Computed values

| crystal | symmetry | case | method | remark | calculated band gap [eV] | observed |
|---|---|---|---|---|---|---|
| Pb2HfTiO6 | P4mm | - | PBE | - | 1.72 | - |
| trigonal CdIn2GeO4 | P-3m1 | - | LDA | - | 0.00 | - |
| orthorhombic Ga2AlP3 | Cmc21 | (100) in-plane biaxial strain of +0.8% | HSE06@PBE | doubtful: the k-points may have missed a band edge, or a crossing of bands | 2.26 | - |
| trigonal Mo2SSe2Te | P3m1 | (0001) in-plane biaxial strain of +1.6% | PBEsol | - | 0.16 | - |
| monoclinic AuInSn3 | Cc | uniaxially strained by -1% along [001] | RPBE | - | 0.00 | - |
| WMoO6 | Pmm2 | +2.4% biaxial strain in the (001) plane | HSE06@PBE | - | 1.73 | - |
| cubic AgNbO3 | - | lattice parameters set to NaNbO3 values | HSE06@PBE | - | 3.34 | unstrained AgNbO3 (phase not stated): band gap = 2.7 eV |
| hexagonal Ru3Ir | P-6m2 | - | PBE | - | 0.00 | - |